Compound	Space group	System	Method	Remark	⁶⁷Zn isotropic hyperfine interaction A_iso [MHz]	Axial hyperfine parameter b(⁶⁷Zn) (where A∥ = a + 2b) [MHz]
wurtzite ZnO	P63mc	N on O's site next to a vacancy of O, charge 0, spin 1/2, about Cs symmetry, nucleus: Zn with 1 N at 1.87 Å and 2 O at 1.96 Å, 3.39 Å from the atom with the most spin	DD-PBE0 on HSE06 geometries	this charge is never the stable one; the isotropic part lacks core polarization	-20.6	3.57
IGZO (InGaZnO₄)	P2/m, No. 10	Zn_In defect, Ga and Zn ordered in rows, charge 0, spin 1/2, on the In site with 6 O at a mean 2.19 Å, about C2h symmetry, nucleus: Zn with 6 O at 2.04 to 2.29 Å, part of the defect, 2.04 Å from the atom with the most spin	DD-PBE0 on HSE06 geometries	the isotropic part lacks core polarization	-99.1	-15.3